Calculated properties

Compound & Symmetry & System & Functional & Remark & Result \\
\hline
wurtzite CdS (P63mc) with Ga on 1.39% of the Cd sites (2.8×10²⁰ cm⁻³) & - & periodic array of neutral dopants, at the undoped r2SCAN+rVV10 lattice, no spin-orbit coupling & r2SCAN meta-GGA & not checked against measurements & cell volume times rms matrix element of the dopant potential between conduction states separated by 0.31 Å⁻¹ and lying 0.46 eV from the band edge 190 eV Å³ \\
amorphous SiO$_2$ with 4.1 OH/nm² & - & band of the antisymmetric deformation of CH3 bonded to N (mixed with the antisymmetric deformation of CH3 bonded to C; scissor of CH2 bonded to C and N; 4 modes per cell) at the reacting site before the step (O)2Hf(NEtMe)2* + H2O → (O)2Hf(NEtMe)(OH)* + HNEtMe (earlier: Hf(NEtMe)4 binds at O-H and loses NEtMe as HNEtMe, then the grafted group loses NEtMe as HNEtMe to another O-H), 1.5 nm² cell & GGA-PBEsol & such values missed their lab check in r2SCAN+rVV10; one small patch, and a learned potential made the glass & intensity-weighted band centre (harmonic) 1410 cm-1 \\
a single Cu adatom at a close-packed step of Nb(110) & - & - & transition-state theory on PBEsol & the same calculation in r2SCAN+rVV10 missed its lab check on barriers & hopping rate per path along the step edge, at its foot, at 25 °C 3.4e+06 s⁻¹; hopping rate per path along the step edge, at its foot, at 100 °C 5.1e+07 s⁻¹; hopping rate per path along the step edge, at its foot, at 250 °C 1.1e+09 s⁻¹; hopping rate per path along the step edge, at its foot, at 400 °C 6.3e+09 s⁻¹ \\
(Ca, Ti)-codoped w-Al$_{0.67}$Sc$_{0.33}$N with Ca on 8.33% and Ti on 8.33% of cation sites & - & stress-free, one quasi-random Al24Sc16Ti4Ca4N48 cell, uniform polarization reversal through the layered hexagonal structure & GGA-PBEsol & not checked against measurements & ferroelectric switching energy barrier 32.8 meV per formula unit; energy of the switched state relative to the initial state, with the dopant sites unchanged 19.6 meV per formula unit; half of the polarisation reversal 2P_s along the c-axis 91.6 μC cm⁻² \\
surface step cod* → cyclo[CH$_2$CH$_2$CHCHCH$_2$CHCHCH]* + H* on Ir(100) & - & cod: 1,5-cyclooctadiene & RPBE//rev-vdW-DF2 & not checked against measurements & reaction energy E$_{rxn}$, non-interacting separate adsorbates -0.58 eV \\
m-hafnium oxide & - & Cu–Ca complex ($\mathrm{Cu_{i}}$–$\mathrm{Ca_{Hf}}$), charge +2, spin 1/2, about C1 symmetry, nucleus: Cu with 4 O at 1.80 to 1.83 Å, 1 Ca at 2.56 Å and 1 Hf at 2.60 Å, part of the defect, 3.86 Å from the atom with the most spin & PBEsol on HSE06 geometries & transition-metal guests' couplings missed their lab check & ⁶³Cu isotropic hyperfine constant -3.39 MHz; anisotropic part (A∥ − A$_{iso}$)/2 of the ⁶³Cu hyperfine interaction -1.42 MHz \\
diamond cubic silicon & Fd-3m & Ta interstitial ($\mathrm{Ta_{i}}$), charge +2, 3 unpaired electrons, no free-carrier scattering, 1e20 defects/cm³ & HSE06 (partly with r2SCAN force constants) + T-matrix and Boltzmann transport & the same calculation in r2SCAN missed its lab check on dopants that give free carriers; leaves out scattering by the defect's spin or reorientation & lattice thermal conductivity at 300 K with defect scattering from force-constant changes only (defect mass neglected) 115 W/(m·K) \\
rhombohedral lanthanum aluminate & R-3c & N–N complex ($\mathrm{N_{O}}$–$\mathrm{N_{O}}$), charge 0 & r2SCAN meta-GGA & such values missed their lab check, which had only other elements & Al 2p XPS binding energy shift from the pristine host (initial-state approximation, one atom 1.7 Å away from the defect center) -0.66 eV; initial-state La 3d core-level binding-energy shift relative to the perfect crystal (single atom 2.3 Å from the defect center, lower value of the 2 inequivalent sites at that distance) -0.98 eV; initial-state ΔE$_B$(La 3d) w.r.t. perfect crystal (one atom at r = 2.3 Å from defect center, higher-valued of 2 site types at this r) -0.68 eV; Al 2p XPS binding energy shift from the pristine host (initial-state approximation, one atom 2.8 Å away from the defect center) 0.15 eV; Al 2p XPS binding energy shift from the pristine host (initial-state approximation, one atom 3.1 Å away from the defect center) 0.30 eV; La 3d XPS binding energy shift from the pristine host (initial-state approximation, one atom 3.4 Å away from the defect center) 0.07 eV \\
the gas-phase dissociative ionization e⁻ + NbF5(OMe2) → NbF5⁺ + Me2O + 2 e⁻ & - & - & B2GP-PLYP-D3(BJ)//ωB97X-D3(BJ) & not checked against measurements & thermochemical threshold at 0 K 14.29 eV \\
gas-phase ligand exchange via proton transfer Ti(CH$_3$)Cl$_3$ + (CH$_3$)$_3$CNH$_2$ → Ti((CH$_3$)$_3$CNH)(CH$_3$)Cl$_2$ + HCl & - & - & ωB97M-V//ωB97X-D3(BJ) & this method missed its lab check on activation energies & enthalpy of the singlet transition state relative to the separated reactants at 298 K 56.9 kJ mol⁻¹ \\
a-Ga-Zn-O (cation ratio Ga:Zn = 1:5) & - & Zn atom (neighbours O at 1.93, 1.94 and 1.95 Å; H at 1.68 Å; nearest metal Ga at 2.82 Å; 1.68 Å from the defect) at an O vacancy with one H 2.1 Å away (charge -1; as H on metal; the missing O was bonded to 1 Ga and 2 Zn; the metals nearest to the vacant site are Ga at 1.4 Å, Zn at 1.7 Å, Zn at 1.7 Å, Zn at 2.9 Å and Ga at 3.2 Å) & r2SCAN meta-GGA & such values missed their lab check; a learned potential made the glass; metals trap two of the electrons, and in HSE06 such forms are almost never as stable as charge +1 & ⁶⁷Zn quadrupolar coupling constant C_Q 10.8 MHz; EFG tensor asymmetry 0.68 \\
AlN(0001) with 0.75 F per top-layer Al atom & - & surface Al atom (bonded to 3 N, and to N of the adsorbate; 1.8 Å below the adsorbate-free surface's top heavy atom) beside intact adsorbed NH3, coverage 1.00 per nm² & PBEsol ΔSCF on r2SCAN+rVV10 geometries & its lab check passed, but had no case like this; the slab has an unscreened polarization field; the slab's own field lowers the top's lines by roughly 0.55 eV against the substrate's; a bond of the surface opens & Al 2p3/2 BE shift from the substrate signal 0.02 eV \\
otherwise bare β2(2×4)-reconstructed InAs(001) surface & - & reaction AsH3(g) + Cl* → AsH2* + HCl(g) (exchange with a surface group; the molecule's H atom bonds to the surface group's Cl atom, and the rest of the molecule stays on the surface) at a surface In atom at the trench's edge, a neighbouring As bears H, 2.96 nm² cell & RPBE//r2SCAN+rVV10 & not checked against measurements & E$_{ads}$ of the unreacted molecule (negative = bound) -0.05 eV; ΔE$_{rxn}$ from the separated reactants to the separated products 0.51 eV; pre-desorption reaction energy, from separated reactants to adsorbed products 0.55 eV; desorption energy of the gaseous product -0.03 eV \\
Mo(110)/wz-Al$_{0.67}$Sc$_{0.33}$N(0001)/Mo(110) heterostructure under short-circuit conditions & - & 8 cation planes thick, ordered alloy with zigzag chains of the rarer cation, bcc Mo strained to fit the film, abrupt single-domain model, with Al in place of the metal of the electrode's first plane at its top interface, polarized toward the top interface & LDA on r2SCAN+rVV10 geometries & the same calculation in HSE06 missed its lab check; an electrode reconstructed & electron barrier Φ$_e$ at the interface with negative bound polarization charge 0.79 eV; electron Schottky barrier height with polarization pointing toward the interface 1.02 eV; Φ$_p$ (P pointing away from the interface) 2.03 eV; hole Schottky barrier height with polarization pointing toward the interface 1.79 eV \\
AlH3(N(CH3)3) adsorbed on Al-terminated Al3Ta(110) precovered with 17.9 Ta per nm² & - & 1.4 nm² cell & rev-vdW-DF2 & this method missed its lab check on clean surfaces; a bond is so stretched that an adsorbate may be little more than its pieces; an adsorbed state may be short-lived; it may split as it lands & adsorbate binding energy (negative = attractive) -4.16 eV; change in adsorption energy relative to the clean surface (positive = weaker binding) -2.56 eV \\
dinickel silicide & Pnma & V_Ni–Cl complex, the lowest of the inequivalent Ni sites, Cl next to 8 Ni, one Si atom moved from its own site to a site of Ni, including the vacancy's formation, Cl taken from HCl with release of H2, removed Ni referred to the pure element & r2SCAN meta-GGA & not checked against measurements & dissolution energy neglecting zero-point vibrations 5.88 eV; dissolution energy including zero-point vibrational energy 5.87 eV \\
wurtzite ZnO & P63mc & Rh on Zn's site, charge +1, spin 1, about C3v symmetry, nucleus: Rh with 5 O at 2.04 to 2.08 Å, part of the defect and with the most spin & DD-PBE0 on HSE06 geometries & - & net spin within the atom's Voronoi cell 1.444 electrons \\
tetragonal Hf$_{0.25}$Zr$_{0.75}$O$_2$:Si (P42/nmc, Si at 3.12% of cations) & - & stress-free, one quasi-random Zr24Hf7SiO64 cell & HSE06 hybrid DFT & not checked against measurements & smallest pseudocubic lattice constant 5.063 angstrom; intermediate pseudocubic lattice parameter 5.063 angstrom; longest pseudocubic lattice parameter 5.197 angstrom \\
amorphous phase of GeSe$_2$ & - & one H2O molecule, at one cell's lowest site, centred 3.08 Å from the nearest atom of the undisturbed glass, closest contact H to Se 2.54 Å, at rest & r2SCAN+rVV10 & a learned potential made the glass & net charge of the molecule from Bader analysis -0.06 e; r$_{max}$ (longest bond in the molecule) 0.973 angstrom; maximum displacement d$_{max}$ of any glass atom 0.11 angstrom; glass deformation energy E$_{def}$ 0.03 eV \\
otherwise H-covered Ge(001)-2×1 & - & reaction PHC(CH3)3* → PH2* + CH2C(CH3)2(g) (β-hydride elimination; the group's β H atom goes to the P atom that bore the alkyl) at the two atoms of one dimer (Ge-PHC(CH3)3 and Ge-H), 2.56 nm² cell & r2SCAN+rVV10 & not checked against measurements & ΔE to the non-interacting products (reaction energy) 1.24 eV; E$_{rxn}$, adsorbed final state, no desorption 1.05 eV; desorption energy of the gaseous product 0.20 eV \\
amorphous In-Ga-Zn-O (In:Ga:Zn = 1:4:1) & - & O atom (neighbours Ga at 1.83 Å (which has 4 O), Ga at 1.92 Å (5 O), Ga at 1.94 Å (5 O)), defect-free, quenched sample 3, 1 eV broadening, energy scale calibrated to ZnO's measured peak & r2SCAN with a full core hole & not checked against measurements; a learned potential made the glass & peak absorption cross section at the oxygen K edge (1st peak out of 4) 1.31 Mb; maximum cross-section σ$_{max}$ of O K-edge absorption peak 2 of 4 0.76 Mb; oxygen K-edge X-ray absorption cross section at peak 3 of 4 0.55 Mb; σ$_{peak}$ (O K-edge, peak 4 of 4) 0.53 Mb \\
3C-silicon carbide & - & Ir at the Si position ($\mathrm{Ir_{Si}}$), net spin 0 μB at charge +1 and 1 μB at charge 0 & HISS & the carrier changes its orbital on the way; from an extrapolated curve; such barriers missed their lab check, and real ones can be far lower & classical thermal barrier for electron capture from the 1D configuration-coordinate model, starting charge state +1 0.06 eV \\
ordered ZnSe$_{0.25}$S$_{0.75}$ & P-43m & I at the Se position ($\mathrm{I_{Se}}$), an ordered alloy & DD-RSH-CAM & a charge may not be stable; a further charge may be stable; this method missed its lab check & highest stable charge q 1 e; lowest stable charge state q -1 e \\
gas-phase oxidative addition WCp2 + Cl2 → WCp2Cl2 & - & - & transition-state theory with Eckart tunneling on PW6B95-D3(BJ)//ωB97X-D3(BJ) & the same calculation in ωB97M-V missed its lab check on rates; needs a change of spin, so may be far slower; overstated, as the saddle lies below the reactants; may be far slower at low pressure; strong spin-orbit coupling is left out & log10 of the high-pressure rate constant k$_∞$ (cm³ molecule⁻¹ s⁻¹) on the triplet potential energy surface at T = 100 °C -11.0; log10 of the high-pressure rate constant k$_∞$ (cm³ molecule⁻¹ s⁻¹) on the triplet potential energy surface at T = 200 °C -11.3; log10 of the high-pressure rate constant k$_∞$ (cm³ molecule⁻¹ s⁻¹) on the triplet potential energy surface at T = 300 °C -11.5; log10 of the high-pressure rate constant k$_∞$ (cm³ molecule⁻¹ s⁻¹) on the triplet potential energy surface at T = 400 °C -11.6 \\